First-principles data

Within LDA, a trigonal GaAlP₂(112̄0) slab (space group P3m1) (film 9.6 angstroms in thickness) (remark: doubtful: it includes the strain energy of another functional's geometry) is found to have an E_surf of 0.9 J m⁻².
an orthorhombic MgCuAl₂(001) slab (space group Cmcm) (film 3.5 angstroms in thickness) was studied in GGA-PBEsol, where its E_surf equals 1.6 J m⁻².
The (010) surface of Cd3SeTe2 (space group Imm2) (13.5 Å film) was studied in SevenNet-l3i5 (machine-learned potential), where its E_surf equals 0.2 J m⁻².
a trigonal LaAgZnAs₂(112̄0) slab (space group P3m1) (film 6.4 angstroms in thickness) was studied in GGA-PBEsol, where its E_surf equals 0.8 J m⁻².
a rhombohedral MgZnO₂(112̄0) slab (space group R3̄m) (film 4.5 angstroms in thickness) was studied in MACE-MPA-0+D3(BJ) (machine-learned potential), where its E_surf equals 2.3 J m⁻².
Within GGA-PBEsol, a trigonal Zr₂TiN₃(101̄0) slab (space group P3̄m1) (film 5.5 angstroms in thickness) is found to have an E_surf of 2.9 J m⁻².
Within Tersoff (force field), the (100) surface of SiC (space group Pmma) (9.0 Å film) is found to have an E_surf of 0.8 J m⁻². In the lab, SiC (phase not stated) shows a mean surface energy of 2.8 J/m² (ceramic).
The (11-20) surface of Ca2SbCl (space group P3m1) (11.4 Å film) was studied in PET-MAD-S 1.6 (machine-learned potential), where its E_surf equals 0.5 J m⁻².
a hexagonal ScBC(112̄0) slab (space group P6₃/mmc) (film 5.8 angstroms in thickness) was studied in LDA (remark: doubtful: it includes the strain energy of another functional's geometry), where its E_surf equals 3.0 J m⁻².
Within LDA, the (100) surface of HfCoNiSi2 (space group I-4m2) (7.5 Å film) (remark: doubtful: it includes the strain energy of another functional's geometry) is found to have an E_surf of 2.6 J m⁻².
an orthorhombic W₂GeSi₃(010) slab (space group Cmmm) (film 11.9 angstroms in thickness) was studied in GGA-PBEsol, where its E_surf equals 2.4 J m⁻².
a tetragonal CsMoFeP₂(100) slab (space group I4̄m2) (film 7.9 angstroms in thickness) was studied in GGA-PBE, where its E_surf equals 0.9 J m⁻².